DFT results

Within HSEsol, 6R-TaSe2 (biaxial ε∥ = +0.5%, (0001) plane) is found to have a N(E) within ~0.2 eV of EF of 0.487 states/eV per atom.
LaCoO3 (R-3c) (-1% biaxial strain in the (0001) plane) was studied in DFT (PBEsol), where its N(E) within ~0.2 eV of EF equals 0.508 states/eV per atom, its strain energy equals 2.555 meV per atom and its average in-plane stress (tensile positive) equals -3.468 GPa.
Within DFT-LDA, copper cobalt silicide (Cu3Co4Si) (I4/mmm) is found to have a N(E) within ~0.2 eV of EF of 1.078 states/eV per atom, a near-EF spin polarization of -70.39 % and a largest single-site spin moment (m_max) of 0.741 μB.
Within DFT (PBEsol), cobalt nickel indium antimonide (CoNi2InSb) (P-6m2) (+1.5% axial strain in the [1-100] direction) is found to have a N(E) within ~0.2 eV of EF of 0.883 states/eV per atom, a strain energy of 1.357 meV per atom and a σ_uniaxial (tensile > 0) of 1.920 GPa.
Within GAM, ZnTiLa2As2O2 (P-4m2) (at the lattice parameters of La2TiZnSb2O2) is found to have a N(E) within ~0.2 eV of EF of 0.931 states/eV per atom.
intermetallic YCrRh6 (P4/mmm) was studied in DFT (PBEsol), where its N(E) within ~0.2 eV of EF equals 0.860 states/eV per atom, its GH equals 117.3 GPa, its Hill-averaged Young's modulus equals 299.3 GPa, its single-crystal elastic constant C11 equals 349.4 GPa, its single-crystal elastic constant C12 equals 174.2 GPa and its single-crystal elastic constant C13 equals 158.4 GPa.
Within r2SCAN meta-GGA, intermetallic Ti5In3 (Cmmm) is found to have a N(E) within ~0.2 eV of EF of 1.100 states/eV per atom, a GH of 49.35 GPa, a Hill-averaged Young's modulus of 128.4 GPa, a Poisson's ratio (Voigt–Reuss–Hill average) of 0.301, a polycrystalline longitudinal sound velocity of 5.158 km s⁻¹ and an aggregate shear-wave velocity VS of 2.751 km s⁻¹.
Zr2V3Cu (R-3m) was studied in DFT (PBEsol), where its N(E) within ~0.2 eV of EF equals 1.249 states/eV per atom.
Zr4NbN4 (I4/m) (on the lattice of Ti4NbN4) was studied in r2SCAN+SOC, where its N(E) within ~0.2 eV of EF equals 0.307 states/eV per atom.
Mg2Sn3SeTe4 (R3m) was studied in r2SCAN meta-GGA, where its N(E) within ~0.2 eV of EF equals 0.013 states/eV per atom.
Within DFT (PBEsol), strontium gallium silicide (Sr4GaSi3) (Pmm2) (+0.5% axial strain in the [001] direction) is found to have a N(E) within ~0.2 eV of EF of 0.396 states/eV per atom, a strain energy of 0.128 meV per atom and a σ_uniaxial (tensile > 0) of 0.269 GPa.
Within HSEsol, intermetallic Sc2TaCo (Imm2) (biaxial ε∥ = -1%, (010) plane) is found to have a N(E) within ~0.2 eV of EF of 0.468 states/eV per atom, a mean magnitude of the group velocity on the Fermi surface of 4.457 10⁵ m/s, a strain energy of 3.342 meV per atom and an average in-plane stress (tensile positive) of -3.012 GPa.